Formula, Space group, System, Theory, Remark, Result
ordered W0.25Mo0.75S2, No. 187, -1.6% biaxial strain parallel to (0001), rVV10, -, strain energy 7.979 meV per atom; mean in-plane stress σ_∥ (positive = tensile) -4.412 GPa
w-BN, -, "under biaxial strain of -3% in the (10-10) plane, other dimensions fixed", PET-OMAD-S (machine-learned potential), -, strain energy 35.59 meV per atom; mean in-plane stress σ_∥ (positive = tensile) -34.65 GPa
α-quartz SiO2, -, "under biaxial strain of -3% in the (0001) plane, other dimensions fixed", MS2, -, strain energy 8.094 meV per atom; mean in-plane stress σ_∥ (positive = tensile) -2.991 GPa
WSiC2, No. 156, -1.2% biaxial strain parallel to (0001), SevenNet-l3i5 (machine-learned potential), -, strain energy 5.002 meV per atom; mean in-plane stress σ_∥ (positive = tensile) -5.759 GPa
WS2, No. 194, -3% biaxial strain parallel to (0001), GFN1-xTB (tight binding), -, strain energy 24.48 meV per atom; mean in-plane stress σ_∥ (positive = tensile) -8.032 GPa
Sn3Ge5C2, Imm2, +3% biaxial strain in the (001) plane, DFT-PBE, -, strain energy 12.81 meV per atom; mean in-plane stress σ_∥ (positive = tensile) 3.045 GPa
ordered TiSi0.5Ge0.5, No. 12, +2% biaxial strain parallel to (001), PET-MAD-S 1.6 (machine-learned potential), -, strain energy 8.136 meV per atom; mean in-plane stress σ_∥ (positive = tensile) 4.161 GPa
HgCd2Te3, No. 21, +1% biaxial strain parallel to (001), Stillinger-Weber (force field), -, strain energy 1.202 meV per atom; mean in-plane stress σ_∥ (positive = tensile) 0.564 GPa
Ti2PbSrO6, No. 123, "-3% uniaxial deformation along [001], cell otherwise fixed", DFT-PBE, -, strain energy 11.67 meV per atom; uniaxial stress σ (positive in tension) -10.50 GPa
L10 CuNi, -, +4.5% biaxial strain parallel to (100), PET-OMAD-S (machine-learned potential), -, strain energy 42.20 meV per atom; mean in-plane stress σ_∥ (positive = tensile) 13.50 GPa
Zn2Sn2P3As, C2, "+2% biaxial strain in the (010) plane, other dimensions held", DFT-PBE, -, strain energy 7.972 meV per atom; mean in-plane stress σ_∥ (positive = tensile) 2.517 GPa
WNb6C2N5, No. 156, +1% biaxial strain parallel to (0001), PW91, doubtful: it includes the strain energy of another functional's geometry, strain energy -5.504 meV per atom
BaMoS3, P63/mmc, -0.8% biaxial strain in the (11-20) plane, SevenNet-l3i5 (machine-learned potential), -, strain energy 0.802 meV per atom; mean in-plane stress σ_∥ (positive = tensile) -0.717 GPa
Zr3Si3N8, R3, -0.8% uniaxial strain along [0001], SevenNet-l3i5 (machine-learned potential), -, strain energy 0.704 meV per atom; uniaxial stress σ (positive in tension) -2.384 GPa
calomel (HgCl), -, -1% biaxial strain parallel to (100), r2SCAN+D3(BJ), -, strain energy 0.605 meV per atom; mean in-plane stress σ_∥ (positive = tensile) -0.347 GPa
Al2Ga2GeO8, No. 12, [001] axis strained uniaxially by +2%, MACE-MPA-0+D3(BJ) (machine-learned potential), -, strain energy 3.347 meV per atom; uniaxial stress σ (positive in tension) 5.215 GPa
Co2Pt4Ge3, No. 38, -0.5% biaxial strain parallel to (001), MACE-MPA-0 (machine-learned potential), -, strain energy 0.433 meV per atom; mean in-plane stress σ_∥ (positive = tensile) -0.979 GPa
tetragonal ZrO2, -, -1.2% biaxial strain parallel to (001), CHGNet 0.3.0 (machine-learned potential), -, strain energy 4.114 meV per atom; mean in-plane stress σ_∥ (positive = tensile) -5.018 GPa
ZrNiLi2O4, No. 12, [010] axis strained uniaxially by -0.8%, rigid-ion Morse (force field), -, strain energy 0.527 meV per atom; uniaxial stress σ (positive in tension) -2.086 GPa
Al3AsSb2, No. 156, [11-20] axis strained uniaxially by +1.5%, DFT-PBE, -, strain energy 1.547 meV per atom; uniaxial stress σ (positive in tension) 1.187 GPa
alpha-Ga2O3, R-3c, +0.5% biaxial strain in the (0001) plane, GFN1-xTB (tight binding), -, strain energy 0.484 meV per atom; mean in-plane stress σ_∥ (positive = tensile) 1.468 GPa
TiO2(B), -, "under biaxial strain of +1.6% in the (001) plane, other dimensions fixed", DFT-PBE, -, strain energy 7.799 meV per atom; mean in-plane stress σ_∥ (positive = tensile) 6.347 GPa
ordered Ge0.75Si0.25, No. 8, -3% biaxial strain parallel to (001), GFN1-xTB (tight binding), -, strain energy 17.31 meV per atom; mean in-plane stress σ_∥ (positive = tensile) -3.902 GPa
wurtzite InSb, P63mc, "+3.6% uniaxial strain along [11-20], other dimensions held", DFT-PBE, -, strain energy 8.729 meV per atom; uniaxial stress σ (positive in tension) 2.089 GPa